Simulation summary

Crystal	Case	Method	Remark	Result
rearranged form of amorphous HfO2 with F, then modified (added HF: 5.0 per nm²)	recoil ejection of HF from the surface, kick along the outward normal to the group HF as a whole, which has 1 F-Hf bond to the surface and whose F lies 2.49 Å below the highest atom, 1.19 nm² cell at 0 K, one trajectory after a recoil of 1.587 eV	r2SCAN molecular dynamics	may be off, as the trajectory didn't conserve energy well; a learned potential made the glass	potential energy gained by the system at time 13.3 fs 0.23 eV; potential energy gained by the system at time 28.3 fs 0.49 eV; potential energy gained by the system at time 46.3 fs 0.70 eV; potential energy gained by the system at time 64.3 fs 0.82 eV; potential energy gained by the system at time 85.3 fs 0.87 eV; potential energy gained by the system at time 109.3 fs 0.90 eV
clean TiN(100)	one impact of a neutral 25 eV Cl atom, incident along the normal, aimed at a point 0.1 Å from the highest Ti atom, on a line that passes 0.10 Å from Ti 0.2 Å below the top and 0.10 Å from N 2.2 Å below the top, slab at 0 K, depths below the host's highest atom, negative above it	r2SCAN molecular dynamics	one trajectory, not a mean	potential energy gained by the system at time 44.7 fs 11.59 eV; potential energy gained by the system at time 86 fs 8.73 eV; potential energy gained by the system at time 209.4 fs 10.60 eV